First-principles data

- monoclinic ZrO2, Ge at the Zr position (Ge_Zr), charge state q = 0: PBEsol on-site force constant of Ge along the softest direction 14.9 eV/Å², intermediate principal value of the onsite force-constant tensor Φii of the germanium atom 19.2 eV/Å², maximum principal value of the onsite force-constant tensor Φii of the germanium atom 23.0 eV/Å²